Computed values

According to r2SCAN meta-GGA, the MoTi3N2 (0 1 0) surface (space group #44) (slab thickness = 8.3 Å) has an E_surf of 2.00 J/m2. At the DFT (PBEsol) level, CsRbCu2O4 (space group Amm2) (remark: doubtful) shows a static dielectric constant ε_0 of 7.1. Experimentally, bulk CdSe (hexagonal, P63mc) has a band gap of 1.7 eV. At the revTPSS level, the hexagonal cadmium(II) selenide (11-20) surface (slab thickness = 8.6 Å) shows a calculated bandgap energy of 1.75 eV. According to DFT (PBE), the SnIn (0 1 0) surface (space group #12) (slab thickness = 10.1 Å) has a work function Φ of 3.94 eV. According to DFT-LDA, a neutral sulfur interstitial in Mo3TiS8 (space group #187) (relative to the pure elements, supercell of 36 atoms) (remark: doubtful: it includes the strain energy of another functional's geometry) has a defect formation energy of 1.39 eV. At the DFT-LDA level, AlGaInAs3 (space group #25) shows a lattice parameter a of 4.071 Å, a b lattice parameter of 12.21 Å and a unit cell dimension c of 5.751 Å. As measured, GeS2 (phase not stated) has a formation enthalpy of -125.4 kJ/mol (298 K). At the PBE+D3(BJ) level, germanium(IV) sulfide (space group #72) shows an E_f of -0.38 eV/atom. In the lab, SnS2 (P-3m1) shows a formation enthalpy of -154 kJ/mol (298 K). According to MACE-MPA-0+D3(BJ) (machine-learned potential), tin(IV) sulfide (space group #227) has an E_f of -0.56 eV/atom. At the DFT (PBEsol) level, a neutral Ge vacancy in Hf2Ge (space group I4/mcm) (24-atom cell) shows a mean outward displacement of first-shell atoms from the defect site of -0.022 Å and a largest host-atom relaxation distance of 0.049 Å. According to DFT (PBEsol), Si5C (space group #12) has a near-Fermi-level density of states (DOS, window half-width ≈ 0.4 eV) of 0.116 states/eV per atom. According to rev-vdW-DF2, a neutral tellurium antisite on the selenium site (next to 3 Mo) in MoTaSe2Te2 (space group #156) (calculated in a cell of 24 atoms) has a near-Fermi-level density of states (DOS, window half-width ≈ 0.4 eV) of 0.483 states/eV per atom. According to PBE+D3, the Zn2HgCdS4 (0 1 0) surface (space group #8) (slab thickness = 9.9 Å) has an E_vac − E_CBM of 4.18 eV. According to revPBE+D3(BJ), BiSb3Se3Te3 (space group Pm) (remark: doubtful: it includes the strain energy of another functional's geometry) has an E_f of -0.21 eV/atom. According to DFT (PBEsol), a neutral selenium vacancy defect in wurtzite magnesium selenide (calculated in a cell of 36 atoms) has a mean outward displacement of first-shell atoms from the defect site of -0.285 Å and a largest host-atom relaxation distance of 0.342 Å. According to DFT (PBEsol), the Sn3Si (1 1 0) surface (space group #122) (slab thickness = 5.6 Å) has an E_surf of 0.41 J/m2. When Os (P63/mmc) is measured, a = 2.733, c = 4.319 Å (hcp, 298 K). At the DFT (PBEsol) level, osmium (space group #194) shows a lattice parameter a of 2.727 Å and a unit cell dimension c of 4.316 Å. At the DFT (PBE) level, an indium substitutional on silicon in Li2Si (space group #166) (1/8 substitution) shows a near-Fermi-level density of states (DOS, window half-width ≈ 0.4 eV) of 0.186 states/eV per atom. At the PET-OMat-S (machine-learned potential) level, TiHfS4 (space group #10) (remark: doubtful: it includes the strain energy of another functional's geometry) shows an E_f of -1.41 eV/atom. According to DFT-LDA, the TaHfC2 (11-20) surface (space group #166) (slab thickness = 7.9 Å) has an average nearest-neighbor distance of 2.150 Å, a geometric slab thickness excluding atomic radii of 6.273 Å and a minimum atomic pair distance r_min of 2.063 Å. Measurements on Cu (phase not stated) find a work function of 4.65 eV (polycrystal or average over low-index faces). According to PBE+D3(BJ), the (0001) surface of hcp Cu (space group P63/mmc) (10.6 Å film) has a work function Φ of 4.81 eV. At the WC level, a thin (111)-oriented layer of Ag3Ni (thickness ~9 Å, Pt replacing the outermost Ag atoms) shows a total magnetic moment per atom of 0.19 Bohr magnetons per atom. At the AM05 level, a copper substitutional on silicon (next to 2 Co and 2 Ni) in Ni2CoSi6 (space group #71) (1/24 substitution) shows a near-Fermi-level density of states (DOS, window half-width ≈ 0.4 eV) of 0.209 states/eV per atom. At the PET-OMat-S+D3(BJ) (machine-learned potential) level, GaIn2N3 (space group #156) shows an E_f of -0.17 eV/atom. Experiment gives BN (c-BN (cubic)) a formation enthalpy of -266.8 kJ/mol, or -1.383 eV/atom (298 K, fluorine bomb calorimetry). At the DFT (PBE) level, boron nitride (space group #42) (remark: doubtful: it includes the strain energy of another functional's geometry) shows an E_f of -1.27 eV/atom.